Relaxed structures from a DFT study of these cases:
- SiH3(NSi2H6) adsorbed on a full inhibitor layer of butanethiol (bound by BuSH → C4H9S* + ½ H2; 5.6 per nm²) on bare TiN(100)
- the reaction [C4H9S]* + SiH3(NSi2H6) → NSi2H6* + [C4H9S]SiH3 at a full inhibitor layer of butanethiol (bound by BuSH → C4H9S* + ½ H2; 5.6 per nm²) on bare TiN(100)
- the reaction SiH3(NSi2H6) → SiH3* + NSi2H6* at a full inhibitor layer of butanethiol (bound by BuSH → C4H9S* + ½ H2; 5.6 per nm²) on bare TiN(100)
- SiH3(NSi2H6) adsorbed on a full inhibitor layer of butanethiol (bound by BuSH → C4H9S* + ½ H2; 5.6 per nm²), less one molecule per cell, on bare TiN(100)
- the reaction SiH3(NSi2H6) → SiH2(NSi2H6)* + H* at a full inhibitor layer of butanethiol (bound by BuSH → C4H9S* + ½ H2; 5.6 per nm²), less one molecule per cell, on bare TiN(100)
- the reaction [C4H9S]* + SiH3(NSi2H6) → NSi2H6* + [C4H9S]SiH3 at a full inhibitor layer of butanethiol (bound by BuSH → C4H9S* + ½ H2; 5.6 per nm²), less one molecule per cell, on bare TiN(100)

They can include metastable forms and reference structures, such as a clean host or a free molecule. Learned potentials proposed many of the starting structures, and made any amorphous part.

A slab (C40H99N81S10Si3Ti80), relaxed in r2SCAN+rVV10 with the first 80 atoms held:
313
Lattice="13.3585 0 0 0 13.3585 0 0 0 32.5" pbc="T T F"
N 0 0 6
N 6.679 0 6
Ti 4.676 0.668 6
Ti 11.355 0.668 6
N 2.672 1.336 6
N 9.351 1.336 6
Ti 0.668 2.004 6
Ti 7.347 2.004 6
N 5.343 2.672 6
N 12.023 2.672 6
Ti 3.34 3.34 6
Ti 10.019 3.34 6
N 1.336 4.008 6
N 8.015 4.008 6
Ti 6.011 4.676 6
Ti 12.691 4.676 6
N 4.008 5.343 6
N 10.687 5.343 6
Ti 2.004 6.011 6
Ti 8.683 6.011 6
N 0 6.679 6
N 6.679 6.679 6
Ti 4.676 7.347 6
Ti 11.355 7.347 6
N 2.672 8.015 6
N 9.351 8.015 6
Ti 0.668 8.683 6
Ti 7.347 8.683 6
N 5.343 9.351 6
N 12.023 9.351 6
Ti 3.34 10.019 6
Ti 10.019 10.019 6
N 1.336 10.687 6
N 8.015 10.687 6
Ti 6.011 11.355 6
Ti 12.691 11.355 6
N 4.008 12.023 6
N 10.687 12.023 6
Ti 2.004 12.691 6
Ti 8.683 12.691 6
Ti 0 0 8.112
Ti 6.679 0 8.112
N 4.676 0.668 8.112
N 11.355 0.668 8.112
Ti 2.672 1.336 8.112
Ti 9.351 1.336 8.112
N 0.668 2.004 8.112
N 7.347 2.004 8.112
Ti 5.343 2.672 8.112
Ti 12.023 2.672 8.112
N 3.34 3.34 8.112
N 10.019 3.34 8.112
Ti 1.336 4.008 8.112
Ti 8.015 4.008 8.112
N 6.011 4.676 8.112
N 12.691 4.676 8.112
Ti 4.008 5.343 8.112
Ti 10.687 5.343 8.112
N 2.004 6.011 8.112
N 8.683 6.011 8.112
Ti 0 6.679 8.112
Ti 6.679 6.679 8.112
N 4.676 7.347 8.112
N 11.355 7.347 8.112
Ti 2.672 8.015 8.112
Ti 9.351 8.015 8.112
N 0.668 8.683 8.112
N 7.347 8.683 8.112
Ti 5.343 9.351 8.112
Ti 12.023 9.351 8.112
N 3.34 10.019 8.112
N 10.019 10.019 8.112
Ti 1.336 10.687 8.112
Ti 8.015 10.687 8.112
N 6.011 11.355 8.112
N 12.691 11.355 8.112
Ti 4.008 12.023 8.112
Ti 10.687 12.023 8.112
N 2.004 12.691 8.112
N 8.683 12.691 8.112
Ti 4.662 0.661 10.235
Ti 11.367 0.674 10.223
Ti 0.655 1.997 10.236
Ti 7.359 2.01 10.223
Ti 3.351 3.345 10.224
Ti 10.006 3.333 10.235
Ti 5.998 4.668 10.236
Ti 12.703 4.681 10.224
Ti 1.99 6.004 10.236
Ti 8.695 6.017 10.223
Ti 11.341 7.34 10.236
Ti 4.687 7.353 10.223
Ti 0.68 8.688 10.224
Ti 7.334 8.676 10.235
Ti 3.326 10.012 10.235
Ti 10.031 10.024 10.223
Ti 12.677 11.347 10.235
Ti 6.023 11.361 10.223
Ti 2.016 12.697 10.224
Ti 8.67 12.683 10.235
N 6.673 0.008 10.265
N 2.665 1.344 10.266
N 9.355 1.326 10.268
N 5.347 2.662 10.269
N 12.017 2.68 10.266
N 1.34 3.997 10.269
N 8.009 4.016 10.266
N 10.691 5.333 10.269
N 4.001 5.352 10.266
N 6.683 6.669 10.268
N 13.352 6.687 10.266
N 2.675 8.005 10.269
N 9.345 8.023 10.266
N 12.026 9.341 10.268
N 5.337 9.359 10.266
N 1.329 10.695 10.266
N 8.019 10.677 10.268
N 4.011 12.013 10.268
N 10.68 12.031 10.266
N 0.004 13.348 10.268
N 4.608 0.636 12.293
N 11.414 0.698 12.257
N 0.601 1.972 12.294
N 7.406 2.034 12.255
N 9.951 3.308 12.292
N 3.398 3.369 12.258
N 5.944 4.644 12.293
N 12.749 4.705 12.258
N 1.936 5.979 12.293
N 8.742 6.041 12.256
N 11.287 7.315 12.292
N 4.734 7.377 12.257
N 0.726 8.713 12.258
N 7.279 8.651 12.292
N 3.272 9.987 12.292
N 10.077 10.049 12.257
N 12.622 11.323 12.291
N 6.071 11.385 12.255
N 2.063 12.721 12.258
N 8.615 12.659 12.291
Ti 6.671 0.023 12.373
Ti 9.365 1.313 12.37
Ti 2.663 1.359 12.375
Ti 5.358 2.649 12.37
Ti 12.014 2.694 12.374
Ti 1.351 3.984 12.371
Ti 8.006 4.031 12.374
Ti 10.702 5.32 12.37
Ti 3.999 5.367 12.375
Ti 6.694 6.657 12.37
Ti 13.35 6.701 12.374
Ti 2.686 7.992 12.371
Ti 9.342 8.038 12.374
Ti 12.037 9.327 12.37
Ti 5.335 9.374 12.373
Ti 1.327 10.71 12.373
Ti 8.03 10.664 12.37
Ti 4.022 12 12.37
Ti 10.678 12.046 12.373
Ti 0.014 13.336 12.37
S 10.27 0.081 14.511
S 6.272 1.418 14.51
S 2.266 2.748 14.518
S 11.611 4.082 14.515
S 7.605 5.427 14.512
S 3.594 6.761 14.515
S 12.943 8.089 14.513
S 8.936 9.432 14.513
S 4.932 10.77 14.509
S 0.917 12.1 14.511
H 2.748 9.959 15.149
H 12.088 11.283 15.134
H 4.093 0.608 15.176
H 0.09 1.926 15.174
H 9.426 3.272 15.157
H 5.424 4.613 15.162
H 1.413 5.948 15.165
H 10.76 7.271 15.153
H 6.753 8.62 15.159
H 8.084 12.636 15.156
C 5.053 0.75 15.685
C 1.045 2.075 15.689
C 10.38 3.414 15.677
C 6.378 4.76 15.679
C 2.367 6.096 15.683
C 11.713 7.418 15.674
C 7.707 8.766 15.678
C 3.701 10.107 15.671
C 13.038 11.426 15.661
C 9.04 12.772 15.674
H 1.407 1.089 15.991
H 10.735 2.425 15.977
H 6.737 3.774 15.982
H 2.725 5.11 15.988
H 12.071 6.43 15.975
H 8.064 7.779 15.981
H 4.056 9.121 15.979
H 0.033 10.437 15.96
H 9.391 11.781 15.969
H 5.411 13.12 15.981
H 5.785 6.63 16.549
H 1.777 7.969 16.547
H 11.115 9.284 16.547
H 7.117 10.637 16.548
H 3.115 11.984 16.531
H 12.442 13.291 16.541
H 8.455 1.279 16.559
H 4.467 2.616 16.568
H 0.468 3.949 16.56
H 9.789 5.281 16.553
C 8.881 0.324 16.882
C 4.905 1.666 16.891
C 0.877 2.99 16.893
C 10.214 4.328 16.882
C 6.212 5.678 16.881
C 2.2 7.016 16.883
C 11.542 8.332 16.878
C 7.539 9.683 16.88
C 3.529 11.029 16.868
C 12.859 12.333 16.868
H 9.873 0.544 17.296
H 5.902 1.895 17.286
H 1.863 3.198 17.325
H 11.204 4.55 17.3
H 7.201 5.903 17.298
H 3.188 7.238 17.303
H 12.53 8.556 17.298
H 8.527 9.904 17.302
H 4.514 11.244 17.298
H 0.485 12.548 17.302
H 12.348 2.182 17.534
H 0.329 6.189 17.549
H 9.676 7.495 17.546
H 5.668 8.854 17.544
H 1.647 10.212 17.515
H 10.977 11.509 17.509
H 3.057 0.833 17.617
H 8.349 3.493 17.552
H 4.348 4.841 17.553
H 7.018 12.849 17.56
C 2.634 10.425 17.944
C 11.967 11.712 17.936
C 4.061 1.051 18.001
C 13.335 2.386 17.965
C 9.34 3.712 17.967
C 5.338 5.064 17.968
C 1.319 6.409 17.968
C 10.667 7.715 17.962
C 6.658 9.072 17.964
C 8.012 13.065 17.971
H 12.376 10.739 18.227
H 4.491 0.084 18.286
H 0.38 1.413 18.269
H 9.762 2.746 18.263
H 5.763 4.1 18.266
H 1.737 5.444 18.273
H 11.09 6.75 18.259
H 7.077 8.106 18.264
H 3.044 9.457 18.252
H 8.434 12.097 18.262
H 11.433 0.216 18.93
H 12.784 4.256 18.927
H 8.763 5.568 18.942
H 4.757 6.921 18.938
H 0.743 8.275 18.928
H 10.086 9.571 18.937
H 6.081 10.932 18.931
H 2.07 12.297 18.901
H 7.448 1.562 18.953
H 3.494 2.9 18.993
C 7.877 0.589 19.205
C 3.96 1.941 19.233
C 13.187 3.275 19.192
C 9.197 4.598 19.198
C 5.192 5.952 19.196
C 1.171 7.304 19.192
C 10.522 8.601 19.193
C 6.51 9.961 19.191
C 2.481 11.319 19.166
C 11.827 12.585 19.174
H 4.95 2.15 19.646
H 3.448 11.491 19.648
H 12.805 12.733 19.642
H 8.852 0.77 19.665
H 0.796 3.438 19.677
H 10.169 4.786 19.66
H 6.164 6.143 19.659
H 2.141 7.491 19.662
H 11.495 8.792 19.654
H 7.48 10.147 19.66
H 12.515 2.826 19.928
H 8.555 4.132 19.949
H 4.551 5.486 19.948
H 0.521 6.845 19.941
H 9.882 8.134 19.944
H 5.861 9.499 19.939
H 1.813 10.865 19.902
H 11.162 12.131 19.913
H 7.234 0.124 19.956
H 3.365 1.466 20.015
H 1.133 0.856 20.594
H 13.094 10.242 21.153
Si 0.664 0.566 21.972
H 12.572 0.856 22.058
H 3.522 12.711 22.15
H 2.809 10.409 22.447
Si 13.081 11.043 22.407
N 0.946 12.271 22.411
H 11.748 11.67 22.558
Si 2.565 11.816 22.85
H 1.416 1.452 22.899
H 13.333 10.115 23.539
H 2.788 11.935 24.313

A slab (C40H99N81S10Si3Ti80), relaxed in r2SCAN+rVV10 with the first 80 atoms held:
313
Lattice="13.3585 0 0 0 13.3585 0 0 0 32.5" pbc="T T F"
N 0 0 6
N 6.679 0 6
Ti 4.676 0.668 6
Ti 11.355 0.668 6
N 2.672 1.336 6
N 9.351 1.336 6
Ti 0.668 2.004 6
Ti 7.347 2.004 6
N 5.343 2.672 6
N 12.023 2.672 6
Ti 3.34 3.34 6
Ti 10.019 3.34 6
N 1.336 4.008 6
N 8.015 4.008 6
Ti 6.011 4.676 6
Ti 12.691 4.676 6
N 4.008 5.343 6
N 10.687 5.343 6
Ti 2.004 6.011 6
Ti 8.683 6.011 6
N 0 6.679 6
N 6.679 6.679 6
Ti 4.676 7.347 6
Ti 11.355 7.347 6
N 2.672 8.015 6
N 9.351 8.015 6
Ti 0.668 8.683 6
Ti 7.347 8.683 6
N 5.343 9.351 6
N 12.023 9.351 6
Ti 3.34 10.019 6
Ti 10.019 10.019 6
N 1.336 10.687 6
N 8.015 10.687 6
Ti 6.011 11.355 6
Ti 12.691 11.355 6
N 4.008 12.023 6
N 10.687 12.023 6
Ti 2.004 12.691 6
Ti 8.683 12.691 6
Ti 0 0 8.112
Ti 6.679 0 8.112
N 4.676 0.668 8.112
N 11.355 0.668 8.112
Ti 2.672 1.336 8.112
Ti 9.351 1.336 8.112
N 0.668 2.004 8.112
N 7.347 2.004 8.112
Ti 5.343 2.672 8.112
Ti 12.023 2.672 8.112
N 3.34 3.34 8.112
N 10.019 3.34 8.112
Ti 1.336 4.008 8.112
Ti 8.015 4.008 8.112
N 6.011 4.676 8.112
N 12.691 4.676 8.112
Ti 4.008 5.343 8.112
Ti 10.687 5.343 8.112
N 2.004 6.011 8.112
N 8.683 6.011 8.112
Ti 0 6.679 8.112
Ti 6.679 6.679 8.112
N 4.676 7.347 8.112
N 11.355 7.347 8.112
Ti 2.672 8.015 8.112
Ti 9.351 8.015 8.112
N 0.668 8.683 8.112
N 7.347 8.683 8.112
Ti 5.343 9.351 8.112
Ti 12.023 9.351 8.112
N 3.34 10.019 8.112
N 10.019 10.019 8.112
Ti 1.336 10.687 8.112
Ti 8.015 10.687 8.112
N 6.011 11.355 8.112
N 12.691 11.355 8.112
Ti 4.008 12.023 8.112
Ti 10.687 12.023 8.112
N 2.004 12.691 8.112
N 8.683 12.691 8.112
Ti 4.662 0.662 10.236
Ti 11.366 0.673 10.226
Ti 0.655 1.997 10.236
Ti 7.358 2.01 10.225
Ti 3.35 3.345 10.226
Ti 10.006 3.333 10.236
Ti 5.998 4.669 10.237
Ti 12.702 4.681 10.226
Ti 1.991 6.005 10.237
Ti 8.694 6.017 10.226
Ti 11.342 7.34 10.236
Ti 4.686 7.352 10.226
Ti 0.679 8.688 10.226
Ti 7.334 8.676 10.236
Ti 3.326 10.012 10.236
Ti 10.03 10.024 10.226
Ti 12.678 11.348 10.236
Ti 6.022 11.36 10.225
Ti 2.015 12.696 10.226
Ti 8.67 12.684 10.236
N 6.673 0.008 10.266
N 2.666 1.344 10.267
N 9.354 1.327 10.269
N 5.347 2.663 10.269
N 12.017 2.679 10.267
N 1.339 3.998 10.269
N 8.009 4.015 10.267
N 10.69 5.334 10.269
N 4.001 5.351 10.267
N 6.682 6.67 10.269
N 13.353 6.687 10.267
N 2.675 8.006 10.269
N 9.345 8.023 10.267
N 12.026 9.342 10.269
N 5.337 9.358 10.266
N 1.33 10.695 10.267
N 8.018 10.678 10.268
N 4.011 12.014 10.269
N 10.681 12.03 10.266
N 0.003 13.349 10.269
N 4.609 0.637 12.293
N 11.413 0.698 12.26
N 0.601 1.972 12.294
N 7.406 2.034 12.257
N 9.952 3.308 12.294
N 3.398 3.37 12.261
N 5.944 4.644 12.294
N 12.749 4.705 12.26
N 1.937 5.98 12.294
N 8.742 6.041 12.259
N 11.287 7.315 12.293
N 4.734 7.377 12.261
N 0.726 8.713 12.261
N 7.279 8.651 12.292
N 3.272 9.987 12.293
N 10.077 10.048 12.26
N 12.622 11.323 12.291
N 6.071 11.385 12.257
N 2.063 12.721 12.261
N 8.615 12.659 12.292
Ti 6.671 0.023 12.375
Ti 9.365 1.314 12.37
Ti 2.663 1.359 12.377
Ti 5.358 2.65 12.37
Ti 12.015 2.694 12.377
Ti 1.35 3.985 12.372
Ti 8.007 4.031 12.376
Ti 10.701 5.32 12.37
Ti 3.998 5.367 12.377
Ti 6.693 6.656 12.371
Ti 13.35 6.702 12.376
Ti 2.685 7.993 12.372
Ti 9.342 8.038 12.376
Ti 12.036 9.328 12.37
Ti 5.335 9.373 12.374
Ti 1.327 10.709 12.375
Ti 8.029 10.665 12.37
Ti 4.022 12.001 12.37
Ti 10.678 12.045 12.375
Ti 0.014 13.336 12.37
S 10.271 0.08 14.516
S 6.275 1.421 14.513
S 2.264 2.751 14.522
S 11.618 4.08 14.519
S 7.608 5.425 14.518
S 3.594 6.762 14.521
S 12.942 8.091 14.518
S 8.932 9.433 14.517
S 4.935 10.77 14.51
S 0.915 12.098 14.515
H 12.087 11.284 15.148
H 4.096 0.616 15.182
H 0.088 1.936 15.19
H 9.441 3.262 15.179
H 5.428 4.615 15.177
H 1.413 5.953 15.182
H 10.761 7.27 15.158
H 6.747 8.628 15.166
H 2.753 9.962 15.162
H 8.087 12.634 15.17
C 5.057 0.756 15.69
C 1.049 2.076 15.699
C 10.398 3.407 15.691
C 6.386 4.759 15.69
C 2.37 6.099 15.696
C 11.713 7.418 15.679
C 7.702 8.769 15.683
C 3.709 10.11 15.679
C 13.04 11.425 15.671
C 9.045 12.77 15.684
H 1.408 1.086 15.99
H 10.758 2.419 15.988
H 6.743 3.772 15.992
H 2.727 5.113 16
H 12.072 6.431 15.981
H 8.055 7.78 15.984
H 4.064 9.124 15.989
H 0.034 10.435 15.97
H 9.397 11.779 15.978
H 5.412 13.125 15.987
H 3.141 11.996 16.526
H 8.469 1.28 16.57
H 4.486 2.628 16.569
H 0.469 3.939 16.594
H 9.818 5.275 16.571
H 5.805 6.631 16.564
H 1.79 7.975 16.562
H 11.121 9.286 16.554
H 7.12 10.64 16.557
H 12.451 13.292 16.551
C 8.888 0.321 16.893
C 4.907 1.671 16.895
C 0.894 2.982 16.912
C 10.236 4.318 16.898
C 6.224 5.676 16.894
C 2.207 7.02 16.896
C 11.536 8.329 16.885
C 7.538 9.684 16.888
C 3.544 11.039 16.871
C 12.868 12.334 16.878
H 9.879 0.534 17.311
H 5.901 1.886 17.306
H 1.886 3.197 17.327
H 11.226 4.532 17.32
H 7.214 5.892 17.314
H 3.197 7.237 17.317
H 12.52 8.543 17.319
H 8.527 9.9 17.309
H 4.531 11.247 17.301
H 0.496 12.549 17.306
H 9.654 7.506 17.52
H 5.665 8.86 17.549
H 1.653 10.245 17.517
H 10.988 11.517 17.535
H 3.038 0.858 17.578
H 12.387 2.147 17.581
H 8.362 3.496 17.558
H 4.351 4.855 17.558
H 0.333 6.202 17.562
H 7.016 12.859 17.56
C 2.639 10.455 17.948
C 4.035 1.063 17.987
C 0.021 2.358 17.996
C 9.353 3.706 17.979
C 5.342 5.066 17.977
C 1.322 6.418 17.982
C 10.64 7.713 17.953
C 6.654 9.074 17.97
C 11.981 11.719 17.953
C 8.009 13.066 17.977
H 11.05 6.741 18.247
H 12.39 10.745 18.245
H 4.448 0.09 18.274
H 0.442 1.388 18.283
H 9.767 2.735 18.273
H 5.757 4.097 18.273
H 1.737 5.452 18.289
H 7.07 8.106 18.269
H 3.038 9.488 18.271
H 8.422 12.094 18.265
H 11.448 0.223 18.946
H 0.757 8.29 18.935
H 10.077 9.569 18.937
H 6.086 10.935 18.941
H 2.101 12.35 18.87
H 7.455 1.563 18.964
H 3.486 2.919 18.976
H 12.821 4.21 18.99
H 8.786 5.562 18.959
H 4.777 6.925 18.953
C 7.874 0.585 19.214
C 3.914 1.944 19.223
C 13.244 3.232 19.236
C 9.211 4.587 19.213
C 5.2 5.95 19.209
C 1.177 7.317 19.204
C 10.487 8.588 19.19
C 6.508 9.961 19.2
C 2.486 11.368 19.157
C 11.853 12.596 19.19
H 12.835 12.756 19.645
H 8.848 0.756 19.681
H 4.894 2.121 19.675
H 0.86 3.404 19.703
H 10.183 4.766 19.681
H 6.173 6.129 19.677
H 2.147 7.498 19.675
H 11.454 8.752 19.672
H 7.478 10.14 19.672
H 3.448 11.527 19.654
H 9.821 8.126 19.923
H 5.855 9.501 19.945
H 1.796 10.94 19.886
H 11.201 12.141 19.939
H 7.223 0.122 19.959
H 3.275 1.48 19.978
H 12.596 2.764 19.982
H 8.561 4.123 19.959
H 4.55 5.489 19.956
H 0.521 6.866 19.954
H 13.072 10.085 20.795
H 1.18 0.661 20.991
H 2.799 10.004 22.206
Si 13.043 10.594 22.191
Si 0.612 0.15 22.266
H 12.51 0.406 22.274
H 11.695 11.145 22.47
N 0.889 11.809 22.464
H 3.46 12.325 22.467
Si 2.49 11.284 22.892
H 13.319 9.449 23.096
H 1.262 0.888 23.379
H 2.621 11.075 24.356

A slab (C40H99N81S10Si3Ti80), relaxed in r2SCAN+rVV10 with the first 80 atoms held:
313
Lattice="13.3585 0 0 0 13.3585 0 0 0 32.5" pbc="T T F"
N 0 0 6
N 6.679 0 6
Ti 4.676 0.668 6
Ti 11.355 0.668 6
N 2.672 1.336 6
N 9.351 1.336 6
Ti 0.668 2.004 6
Ti 7.347 2.004 6
N 5.343 2.672 6
N 12.023 2.672 6
Ti 3.34 3.34 6
Ti 10.019 3.34 6
N 1.336 4.008 6
N 8.015 4.008 6
Ti 6.011 4.676 6
Ti 12.691 4.676 6
N 4.008 5.343 6
N 10.687 5.343 6
Ti 2.004 6.011 6
Ti 8.683 6.011 6
N 0 6.679 6
N 6.679 6.679 6
Ti 4.676 7.347 6
Ti 11.355 7.347 6
N 2.672 8.015 6
N 9.351 8.015 6
Ti 0.668 8.683 6
Ti 7.347 8.683 6
N 5.343 9.351 6
N 12.023 9.351 6
Ti 3.34 10.019 6
Ti 10.019 10.019 6
N 1.336 10.687 6
N 8.015 10.687 6
Ti 6.011 11.355 6
Ti 12.691 11.355 6
N 4.008 12.023 6
N 10.687 12.023 6
Ti 2.004 12.691 6
Ti 8.683 12.691 6
Ti 0 0 8.112
Ti 6.679 0 8.112
N 4.676 0.668 8.112
N 11.355 0.668 8.112
Ti 2.672 1.336 8.112
Ti 9.351 1.336 8.112
N 0.668 2.004 8.112
N 7.347 2.004 8.112
Ti 5.343 2.672 8.112
Ti 12.023 2.672 8.112
N 3.34 3.34 8.112
N 10.019 3.34 8.112
Ti 1.336 4.008 8.112
Ti 8.015 4.008 8.112
N 6.011 4.676 8.112
N 12.691 4.676 8.112
Ti 4.008 5.343 8.112
Ti 10.687 5.343 8.112
N 2.004 6.011 8.112
N 8.683 6.011 8.112
Ti 0 6.679 8.112
Ti 6.679 6.679 8.112
N 4.676 7.347 8.112
N 11.355 7.347 8.112
Ti 2.672 8.015 8.112
Ti 9.351 8.015 8.112
N 0.668 8.683 8.112
N 7.347 8.683 8.112
Ti 5.343 9.351 8.112
Ti 12.023 9.351 8.112
N 3.34 10.019 8.112
N 10.019 10.019 8.112
Ti 1.336 10.687 8.112
Ti 8.015 10.687 8.112
N 6.011 11.355 8.112
N 12.691 11.355 8.112
Ti 4.008 12.023 8.112
Ti 10.687 12.023 8.112
N 2.004 12.691 8.112
N 8.683 12.691 8.112
Ti 4.66 0.662 10.233
Ti 11.379 0.67 10.223
Ti 0.659 2.006 10.241
Ti 7.364 2.013 10.214
N 12.019 2.671 10.246
Ti 3.338 3.345 10.2
Ti 5.995 4.664 10.242
Ti 12.69 4.662 10.235
N 10.689 5.347 10.237
Ti 1.987 5.999 10.248
Ti 8.691 6.024 10.217
N 13.349 6.676 10.248
Ti 4.684 7.353 10.213
Ti 11.352 7.367 10.236
Ti 0.652 8.679 10.234
Ti 7.335 8.679 10.235
Ti 3.316 10.007 10.241
Ti 10.048 10.022 10.228
Ti 12.68 11.347 10.23
Ti 6.018 11.361 10.214
Ti 2.006 12.698 10.212
Ti 8.674 12.687 10.231
N 6.674 0.009 10.258
N 2.667 1.339 10.273
N 9.362 1.327 10.27
N 5.348 2.662 10.271
Ti 10.019 3.333 10.254
N 1.334 3.999 10.291
N 8.015 4.018 10.267
N 4 5.356 10.268
N 6.681 6.668 10.262
N 2.664 8.003 10.271
N 9.346 8.031 10.271
N 5.334 9.36 10.263
N 12.028 9.352 10.264
N 1.327 10.688 10.281
N 8.022 10.678 10.262
N 4.007 12.01 10.264
N 10.682 12.031 10.264
N 0.006 13.353 10.268
N 7.412 2.044 12.226
N 3.385 3.373 12.177
N 8.734 6.059 12.249
N 4.736 7.373 12.234
N 6.069 11.385 12.243
N 2.056 12.706 12.235
N 4.612 0.63 12.297
N 11.413 0.672 12.258
N 0.644 1.983 12.322
N 5.933 4.638 12.294
N 12.693 4.657 12.314
Ti 10.662 5.348 12.284
N 1.947 5.97 12.318
Ti 13.334 6.675 12.312
N 11.332 7.364 12.328
N 7.268 8.647 12.275
N 0.688 8.671 12.324
N 3.263 9.979 12.292
N 10.08 10.055 12.274
N 12.658 11.364 12.289
N 8.608 12.657 12.277
Ti 6.676 0.022 12.363
Ti 2.666 1.34 12.409
Ti 9.373 1.299 12.364
Ti 5.342 2.65 12.377
Ti 12 2.658 12.358
N 9.999 3.338 12.382
Ti 1.376 3.973 12.424
Ti 8.015 4.019 12.378
Ti 3.992 5.391 12.379
Ti 6.699 6.647 12.363
Ti 2.681 7.999 12.385
Ti 9.347 8.065 12.381
Ti 5.322 9.367 12.36
Ti 1.306 10.7 12.352
Ti 8.01 10.676 12.357
Ti 4.021 12.002 12.368
Ti 10.684 12.032 12.372
Ti 0.025 13.352 12.427
Ti 12.039 9.358 12.521
H 11.013 5.242 14.193
H 12.901 6.404 14.191
S 6.407 1.398 14.464
S 2.769 2.852 14.503
S 7.599 5.383 14.483
S 3.622 6.97 14.532
S 8.809 9.473 14.496
S 4.905 10.831 14.48
S 10.224 13.296 14.518
S 1.039 12.688 14.615
H 0.536 4.529 14.718
Si 12.459 5.011 14.791
S 12.829 9.221 14.798
S 11.934 2.79 14.91
H 1.326 6.623 14.99
H 9.572 2.315 15.109
H 6.621 8.602 15.068
H 10.314 7.243 15.237
H 2.661 10.251 15.193
H 8.174 12.175 15.182
H 5.5 4.448 15.283
H 4.376 0.516 15.426
H 9.96 3.949 15.615
C 2.225 6.481 15.587
C 7.573 8.722 15.598
C 10.283 2.91 15.682
C 6.489 4.631 15.717
C 3.646 10.289 15.672
C 8.884 12.853 15.667
C 5.41 0.618 15.767
H 2.346 5.416 15.769
H 7.934 7.718 15.833
H 12.322 12.46 15.796
H 8.357 0.435 15.852
H 6.929 3.659 15.946
H 5.809 12.967 15.888
H 1.012 2.148 15.974
H 3.908 9.269 15.959
C 2.082 2.309 16.094
H 10.793 9.138 16.069
C 0.01 12.408 16.097
C 11.748 9.642 16.205
H 11.534 10.708 16.176
H 2.539 1.339 16.306
N 12.007 5.572 16.401
H 0.239 11.38 16.378
Si 10.512 6.467 16.476
H 7.04 10.543 16.587
H 3.198 12.175 16.602
H 9.364 5.569 16.694
H 1.977 8.309 16.699
H 5.729 6.331 16.787
C 2.047 7.237 16.894
C 7.387 9.543 16.864
C 3.636 11.212 16.884
H 9.589 11.216 16.876
H 4.97 2.333 16.991
C 6.412 5.497 16.969
C 9.396 12.284 16.983
H 13.196 0.959 17.081
H 10.484 1.347 17.137
C 5.529 1.397 17.067
C 10.372 2.435 17.125
H 3.396 3.663 17.134
H 1.728 4.173 17.101
H 6.576 1.684 17.2
C 2.369 3.295 17.217
H 7.398 5.934 17.156
H 4.669 11.411 17.182
H 10.356 12.745 17.224
H 1.058 6.953 17.262
H 5.438 8.797 17.322
C 0.246 13.325 17.291
H 8.355 9.662 17.363
H 1.317 0.092 17.471
H 12.622 8.172 17.505
C 12.399 9.244 17.519
H 8.276 2.39 17.58
H 11.287 2.818 17.581
H 0.012 9.736 17.622
H 10.527 7.347 17.667
H 4.013 7.451 17.759
C 6.402 8.9 17.829
H 1.863 10.376 17.759
H 9.032 3.934 17.881
H 7.466 12.073 17.903
C 9.183 2.855 17.977
H 13.146 3.75 17.965
Si 12.45 5.05 17.986
H 3.307 5.871 17.971
C 3.072 6.94 17.982
H 4.977 4.364 18.118
H 6.739 7.886 18.053
C 2.892 10.6 18.06
C 8.425 12.544 18.129
H 8.224 0.26 18.182
H 4.034 0.36 18.216
C 6.005 4.723 18.219
C 5.094 0.61 18.294
H 6.628 3.829 18.301
H 3.357 9.637 18.284
H 11.898 12.549 18.325
H 5.622 13.01 18.306
C 12.946 12.764 18.546
H 1.118 2.297 18.64
C 2.135 2.691 18.597
H 10.566 9.089 18.641
H 2.794 1.83 18.731
H 13.298 6.033 18.702
C 11.543 9.576 18.735
H 11.211 4.918 18.801
H 11.342 10.647 18.757
H 0.045 11.801 18.795
H 5.924 10.695 18.962
C 6.226 9.659 19.135
H 2.402 12.418 19.151
C 2.88 11.451 19.322
C 9.364 2.499 19.445
C 2.578 7.326 19.374
H 2.234 8.361 19.409
H 12.537 1.292 19.538
C 6.14 5.544 19.494
H 5.504 6.431 19.469
H 9.093 10.974 19.469
C 8.931 12.053 19.477
C 5.376 1.343 19.597
H 9.522 1.428 19.583
H 4.887 2.319 19.623
H 7.173 5.878 19.63
H 6.45 1.51 19.719
C 2.336 3.68 19.735
H 3.337 4.12 19.718
H 1.623 4.504 19.667
H 1.733 6.704 19.671
H 7.157 9.679 19.706
H 3.893 11.641 19.683
H 9.884 12.523 19.736
C 13.009 0.329 19.754
H 5.461 9.194 19.762
H 10.233 3.015 19.86
H 8.494 2.79 20.038
H 12.38 8.066 20.045
C 12.209 9.145 20.034
H 0.681 0.525 20.058
H 3.357 7.204 20.13
H 2.331 10.951 20.125
H 13.183 9.631 20.152
H 8.22 12.279 20.274
H 5.862 4.958 20.374
H 5.027 0.771 20.46
H 12.49 13.249 20.609
H 2.201 3.199 20.706
H 11.602 9.4 20.905
